Calculated properties

Q: What does PBEsol give for the (112̄0) surface plane of CaCd₂P₂ in P3̄m1 (8.5 Å film)?
A: The EA is 3.62 eV.

Task: estimate the HSEsol result for a two-dimensional crystal of MoSeTe in P6₃mc (2 layers) (remark: doubtful).
Answer: EA 4.79 eV